When orthorhombic Ga2B3P5 (Imm2) (+1.2% uniaxial deformation along [001]) is calculated with DFT (PBEsol), the lattice constant a is 3.406 Å, the lattice constant b is 17.11 Å, the lattice constant c is 5.036 Å, the density is 3.699 g/cm³, the mean distance to the nearest neighbour is 2.056 Å and the shortest distance from P to its first shell of neighbours is 1.992 Å.